Measurements on MgGeO3 (ilmenite, R-3) find a density of 4.97 g/cm³. Within r2SCAN, perovskite MgGeO3 (Pnma) is found to have a crystal density of 5.25 g/cm³, an E_hull (compound itself excluded from the hull) of 100 meV atom⁻¹ and an atomisation energy per atom of 5.07 eV atom⁻¹.

Within r2SCAN, ZrCuAl (Imma) is found to have a formation energy per atom of -0.46 eV atom⁻¹.